Simulation summary

AcCuBi<sub>2</sub> [I4/mmm, tetragonal] by r2SCAN+rVV10 => magnetic moment per atom 0.0 μB/atom
HfZr2CN2 [Immm] by r2SCAN meta-GGA => magnetic moment per atom 0.0 μB/atom
NdAgTi<sub>2</sub>O<sub>6</sub> [Pmc2<sub>1</sub>, orthorhombic] by r2SCAN meta-GGA (remark: 4f moments left out) => magnetic moment per atom 0.0 μB/atom
α-selenium nitride by r2SCAN+rVV10 => magnetic moment per atom 0.0 μB/atom
Ti<sub>4</sub>P<sub>2</sub>N<sub>3</sub> [P6<sub>3</sub>/mmc, hexagonal] by r2SCAN meta-GGA => magnetic moment per atom 0.0 μB/atom
blossite (copper divanadate) by r2SCAN meta-GGA => magnetic moment per atom 0.0 μB/atom
Cd6HfO8 [Fm-3m] by r2SCAN meta-GGA => magnetic moment per atom 0.0 μB/atom
MgGa14TcN16 [Cm] by r2SCAN meta-GGA (remark: the magnetic order is undecided) => magnetic moment per atom 0.0 μB/atom
PtV<sub>5</sub>F<sub>24</sub> [P-1, triclinic] by r2SCAN+rVV10 (remark: the magnetic order is undecided) => magnetic moment per atom 0.0 μB/atom
MgNiIr<sub>5</sub>CdB<sub>2</sub> [Cmmm, orthorhombic] by HSE06 hybrid DFT (remark: the magnetic order is undecided) => magnetic moment per atom 0.0 μB/atom
RePt2 [P-3m1] by r2SCAN+rVV10 => magnetic moment per atom 0.0 μB/atom
Cr<sub>8</sub>MnNi<sub>3</sub> [C2/m, monoclinic] by r2SCAN meta-GGA => magnetic moment per atom 0.4 μB/atom